Simulation summary

According to TASK, oxygen vacancy with 2 incorporated hydrogen atoms near the interface of amorphous HfO2 on amorphous InGa3Zn2O8 (0.1 Å deep in a-HfO2, measured from interface 2) (remark: one site in one model; a metastable level in HSE06; the glass itself may hold the carrier; the passivant doesn't stay bonded at the defect; includes a wider rearrangement of the stack; the same calculation in HSE06 missed its lab check) has a transition level above valence band of amorphous InGa3Zn2O8 (+3/+2) of 0.58 eV. At the rev-vdW-DF2//r2SCAN+rVV10 level, the etch step (*Si)(*SiH)2SiH + HF(g) + HF(g) → (*Si)(*SiH)2SiF + HF(g) + H2(g) (HF replacing H, with a second HF as the proton's relay) on (110) surface of silicon with every outermost atom terminated by a single hydrogen atom (supercell cross-section 1.25 nm²) (remark: not checked against measurements) shows a co-adsorption energy of both molecules before reaction (negative if bound) of -0.48 eV, a reaction energy (from the separated reactants to the separated products) of -0.98 eV, a reaction energy (from the separated reactants to the adsorbed products, before desorption) of -1.31 eV and a desorption energy of both gaseous products of 0.33 eV. At the transition-state theory on optB88-vdW//r2SCAN+rVV10 level, SiH3Cl adsorbed on amorphous Si3N4 with 4.3 NH2 and 4.3 NH per nm² (1.16 nm² cell) (remark: not checked against measurements; one patch of a glass that a learned potential made; the slab has a lower form) shows a Arrhenius activation energy of molecular desorption (250 °C) of 0.75 eV, a log10 of the rate constant of molecular desorption in s⁻¹ (150 °C) of 8.0, a log10 of the rate constant of molecular desorption in s⁻¹ (250 °C) of 9.7, a log10 of the rate constant of molecular desorption in s⁻¹ (350 °C) of 10.9 and a log10 of the rate constant of molecular desorption in s⁻¹ (450 °C) of 11.7. At the r2SCAN-D4/SMD//B3LYP-D4 level, the cleavage of the Si–Cl bond by water, assisted by HF, in the SiH2(SiH3)–Cl cluster model of halogen-etched silicon in aqueous solution (3 additional explicit water molecules, 1 M etchant, associative mechanism) (remark: this method missed its lab check) shows a Gibbs energy of the reactant complex relative to the separated reactants (25 °C) of 28.3 kJ/mol, a Gibbs energy of the intermediate relative to the separated reactants (adduct, 25 °C) of 22.2 kJ/mol, a Gibbs energy of the second transition state relative to the separated reactants (Si-Cl breaks and H transfer, 25 °C) of 24.9 kJ/mol and a Gibbs energy of the product complex relative to the separated reactants (25 °C) of 0.8 kJ/mol. According to r2SCAN with half a core hole, an O atom (of a hydroxyl; neighbours Ga at 1.88 Å (which has 4 O), Zn at 2.06 Å (5 O); H at 0.992 Å; 0.99 Å from the defect) at interstitial H (charge +1; as a hydroxyl; nearest metals Zn at 2.3 Å, Ga at 2.4 Å, Zn at 2.8 Å, In at 3.0 Å and Ga at 3.1 Å) in amorphous InGaZnO4 (remark: such values missed their lab check; a learned potential made the glass; the structure isn't a minimum in HSE06; includes a lasting rearrangement of the glass) has a shift of the onset of the O K-edge absorption (relative to the same atom without the defect) of 2.10 eV and a shift of the centroid of the O K-edge absorption (relative to the same atom without the defect) of 1.28 eV. According to ωB97X-D3(BJ), an intermediate complex in the ligand exchange WCl6 + BH3 → WHCl5 + BH2Cl in the gas phase (in the singlet state, with the new bonds and those yet to be cleaved) has a W-Cl distance (bond that the reaction breaks) of 2.54 Å, a W-Cl Mayer bond order (bond that the reaction breaks) of 0.54, a B-H distance (bond that the reaction breaks) of 1.35 Å, a B-H Mayer bond order (bond that the reaction breaks) of 0.37, a W-H distance (bond that the reaction forms) of 1.80 Å and a W-H Mayer bond order (bond that the reaction forms) of 0.51. At the DD-RSH-CAM level, the point defect Al_i in polar orthorhombic O2Zr (remark: a lower state may be missing; a further charge may be stable; this method missed its lab check) shows a highest stable charge of 3 e and a lowest stable charge of -1 e. At the DFT-r2SCAN level, the intrinsic I_1 fault on the (0001) plane in hexagonal GaN in P63mc (n = 2×10²⁰ cm⁻³) (remark: not checked against measurements) shows a fault energy of 23.1 mJ/m². At the DFT-HSE06 level, nitrogen vacancy near the interface of (1-100)-oriented GaN with SiO2 (6.2 Å from interface 2 on the GaN side, site with 4 Ga neighbors) (remark: one site in one model) shows a net spin moment (charge state +3) of 0.00 μB and a shortest distance across the vacancy, Ga-Ga (charge state +3) of 3.83 Å. At the transition-state theory on ωB97M-V//r2SCAN+rVV10 level, a full inhibitor layer of imidazole (bound by imidazole → imidazole*) on amorphous Al2O3 with 7.2 OH per nm² (1.11 nm² cell, 1.8 molecules per nm²) (remark: r2SCAN+rVV10 missed its lab check on layers' densities and losses; one more molecule would fit; one patch of a glass that a learned potential made; the slab has a lower form) shows a log10 of the rate constant of molecular desorption in s⁻¹ (150 °C) of 4.5, a log10 of the rate constant of molecular desorption in s⁻¹ (250 °C) of 7.0, a log10 of the rate constant of molecular desorption in s⁻¹ (350 °C) of 8.6 and a log10 of the rate constant of molecular desorption in s⁻¹ (450 °C) of 9.8. According to transition-state theory on ωB97M-V//r2SCAN+rVV10, the reaction C2H3O2* + H2 → AcOH + H* at a full inhibitor layer of acetic acid (bound by AcOH + OH* → C2H3O2* + H2O; 4.1 per nm²) on OH-terminated amorphous TiO2 (4.1 OH nm⁻²) (cell footprint 1.46 nm², gas pressure set to 10 Pa) (remark: r2SCAN+rVV10 missed its lab check on layers' densities and losses; a higher saddle may lie on the way; one patch of a glass that a learned potential made; the loss may only thin the layer) has a log10 of the net rate per site in s⁻¹, ignoring competing reactions (150 °C) of -18.9, a log10 of the net rate per site in s⁻¹, ignoring competing reactions (250 °C) of -14.6, a log10 of the net rate per site in s⁻¹, ignoring competing reactions (350 °C) of -11.7 and a log10 of the net rate per site in s⁻¹, ignoring competing reactions (450 °C) of -9.6. According to HSE06 on r2SCAN+rVV10 geometries, non-polar orthorhombic (Pbcn) HfO2 with Al on 6.25% of the cation sites and compensating vacancies on 1.56% of the O sites (clamped to the polar phase's (001) plane at -1% biaxial strain, in its own lowest orientation, one quasi-random Hf30Al2O63 cell) (remark: not checked against measurements) has an energy relative to the polar Pca21 film of -18.8 meV per formula unit. According to transition-state theory on r2SCAN+rVV10, the reaction RuCpEt(CO)2 → Ru(C5H5)Et(CO)* + CO (RuCpEt(CO)2 = dicarbonyl(cyclopentadienyl)(ethyl)ruthenium) at a full inhibitor layer of (dimethylamino)trimethylsilane (bound by SiMe3(NMe2) + H* → SiC3H9* + C2H7N; 2.8 per nm²), less one molecule per cell, on OH-terminated amorphous SiO2 (4.1 OH nm⁻²) (cell footprint 1.45 nm², gas pressure set to 10 Pa) (remark: not checked against measurements; one patch of a glass that a learned potential made; the slab has a lower form; with estimated vibrations) has a log10 of the prefactor of the reaction from the adsorbed state in s⁻¹ (250 °C) of 13.1 and a log10 of the rate constant of the reaction from the adsorbed state in s⁻¹ (250 °C) of -9.3. According to ωB97M-V//ωB97X-D3(BJ), gaseous TiF4(OH2) (name: aquatetrafluorotitanium) has a Ti 3d share of the extra electron's orbital in the fragmented anion of 73 %, a F 2p share of the extra electron's orbital in the fragmented anion of 14 %, a share of the extra electron's orbital in the fragmented anion that lies outside the free atoms' occupied shells of 10 % and a root-mean-square radius of the extra electron's orbital in the fragmented anion of 1.1 Å. According to rev-vdW-DF2, H atom transfer from adsorbed SiH2Cl to the Si-terminated NbSi2(10-12) surface, leaving SiHCl* (remark: not checked against measurements) has a reaction energy (each species adsorbed separately) of -0.38 eV. At the r2SCAN+rVV10 level, lone palladium atom on a free-standing one-layer 1H-MoS2 membrane with a top-side S vacancy dimer (adsorbed from above, 79-atom sheet supercell) shows a highest filled level relative to the vacuum (on the atom's side) of -5.89 eV and a lowest empty level relative to the vacuum (on the atom's side) of -4.76 eV.